Calculated properties

Calculations on an In atom (bonded to 5 O at 2.09 to 2.20 Å) in a-InGaZnO4 (cooling rate 270 K/ps) (pristine, quenched model 3) with HSE06 on r2SCAN geometries (remark: such values missed their lab check, which had only other elements; a learned potential made the glass; the sign means little, as η is near 1) yield an indium-115 quadrupolar coupling C_Q of 221 MHz.